Calculated properties

With r2SCAN+rVV10, we obtain for ordered Mg₀.₈Zn₀.₂Se (R3m) an incompressibility of 53 GPa.
Calculations on Pd2Sb (Cmc21) with r²SCAN yield an incompressibility of 138 GPa.
With r2SCAN+rVV10, we obtain for PtSnSr (Pnma) an incompressibility of 82 GPa.
With r²SCAN, we obtain for BaBi₂Cs (C2/m) an incompressibility of 17 GPa.
With r2SCAN+U, we obtain for F₆MgNi (R-3) an incompressibility of 46 GPa.
With r2SCAN+U, we obtain for Au₂GeNiO₄ (P2/m) an incompressibility of 174 GPa.
With r2SCAN+rVV10, we obtain for Sc₂Se₄Zn spinel an incompressibility of 71 GPa.
Calculations on Ag₂Au₃Zn₃ (P4mm) with r²SCAN yield an incompressibility of 125 GPa.
Calculations on Fe₄HfNb (F-43m) with r²SCAN yield an incompressibility of 163 GPa.
With r2SCAN+rVV10, we obtain for CuLuS₃Sr (Cmcm) an incompressibility of 67 GPa.
With r2SCAN+U, we obtain for Mg₂Mn₃O₈ (C2/m) an incompressibility of 140 GPa.
Calculations on CGa₃Zr₃ (Fd-3m) with r²SCAN yield an incompressibility of 131 GPa.
With r²SCAN, we obtain for BaCoN₂Sr (C2/m) an incompressibility of 44 GPa.
As measured, Ca5Ga2Sb6 (Pbam) has a bulk modulus of 40.9 GPa (speed of sound). With r2SCAN+rVV10, we obtain for Ca₅Ga₂Sb₆ (Pbam) an incompressibility of 44 GPa.
With r²SCAN, we obtain for AgAs₂Ca (Pnma) an incompressibility of 54 GPa.
With r²SCAN, we obtain for CoFe₆Si (R-3m) an incompressibility of 183 GPa.
Calculations on AlCo₄Mn₃ (I4/mmm) with r²SCAN yield an incompressibility of 202 GPa.
Calculations on AsBiGa₂ (I-42d) with r2SCAN+rVV10 yield an incompressibility of 57 GPa.
With r²SCAN, we obtain for Cu₂FeSe₄Si (Pmn2₁) an incompressibility of 70 GPa.
With r2SCAN+rVV10, we obtain for Ag₃La₂RbTe₈ (Cm) an incompressibility of 25 GPa.
Calculations on O₅Sc₂V (P1) with r²SCAN yield an incompressibility of 179 GPa.
With r²SCAN, we obtain for Mn₂Si₂Y (I4/mmm) an incompressibility of 128 GPa.
Calculations on anti-K2NiF4-type OSb₂Sr₄ with r2SCAN+rVV10 yield an incompressibility of 47 GPa.
Calculations on As₃Ni₄Rb (P4/mmm) with GGA-PBEsol yield an incompressibility of 62 GPa.
Calculations on Mg2Ir2Ge (C2/c) with r²SCAN yield an incompressibility of 117 GPa.
Calculations on AlBa₂Co₂F₁₁ (P3₂) with r2SCAN+U yield an incompressibility of 61 GPa.
With r²SCAN, we obtain for AlSc₃ (P6₃/mmc) an incompressibility of 69 GPa.
With r²SCAN, we obtain for AsTi (Fm-3m) an incompressibility of 118 GPa.
With r2SCAN+U, we obtain for Ag₂MnO₈SrV₂ (C2/c) an incompressibility of 58 GPa.
Calculations on NbSb (Cmcm) with r²SCAN yield an incompressibility of 136 GPa.
With r2SCAN+U, we obtain for Sr2MnSbO6 (I4/m) an incompressibility of 150 GPa.
With r2SCAN+rVV10, we obtain for Ag₅Cl₅Hg₄P₈ (C2/m) an incompressibility of 63 GPa.